DFT results

Formula; Symmetry; Case; Functional; Result
AgHg2InS4; Cm; electron transport; HSE06 with spin–orbit coupling; "Seebeck coefficient at 300 K (doping 1e+18 per cm³) -217 μV/K; Seebeck coefficient at 300 K (doping 1e+19 per cm³) -72 μV/K; Seebeck coefficient at 300 K (doping 1e+20 per cm³) -22 μV/K"
GaCrGeO6; P42nm; -; r²SCAN+U; "rms displacement along one axis at 0 K (Ga) 0.036 Å; rms displacement along one axis at 0 K (Cr) 0.036 Å; rms displacement along one axis at 0 K (Ge) 0.034 Å; rms displacement along one axis at 0 K (O) 0.051 Å"
strontium zirconate; Imma; electron transport; HSE06 with spin–orbit coupling; "Seebeck coefficient at 300 K (doping 1e+18 per cm³) -466 μV/K; Seebeck coefficient at 300 K (doping 1e+19 per cm³) -272 μV/K; Seebeck coefficient at 300 K (doping 1e+20 per cm³) -106 μV/K; Seebeck coefficient at 300 K (doping 1e+21 per cm³) -48 μV/K"
Cu2HgSiTe2Se2; C2; -; r²SCAN+rVV10; "mean phonon frequency (Cu) 122 cm-1; mean phonon frequency (Hg) 60 cm-1; mean phonon frequency (Si) 326 cm-1; mean phonon frequency (Te) 120 cm-1; mean phonon frequency (Se) 155 cm-1"
Cu2BeSiTe4; I-42m; -; r²SCAN and r²SCAN+rVV10; static dielectric constant 11.9
Cu2MgSiSeS3; Cm; electron transport; r²SCAN with spin–orbit coupling; "Seebeck coefficient at 600 K (doping 1e+18 per cm³) -419 μV/K; Seebeck coefficient at 600 K (doping 1e+19 per cm³) -230 μV/K; Seebeck coefficient at 600 K (doping 1e+20 per cm³) -106 μV/K; Seebeck coefficient at 600 K (doping 1e+21 per cm³) -101 μV/K"
ScPtIn; P-62m; -; DFT (r2SCAN); "superconducting gap 0.46 meV; gap spread 58 %; London penetration depth 68 nm; coherence length 95 nm; Sommerfeld coefficient with phonon enhancement 10 mJ/(K² mol of formula units); states of both spins at Fermi level 0.84 per eV per atom"
K3AuSn4; Pmmn; -; DFT (r2SCAN); "rms displacement at 298 K (K, a) 0.199 Å; rms displacement at 298 K (K, b) 0.243 Å; rms displacement at 298 K (K, c) 0.183 Å; rms displacement at 298 K (Au, a) 0.185 Å; rms displacement at 298 K (Au, b) 0.156 Å; rms displacement at 298 K (Au, c) 0.117 Å"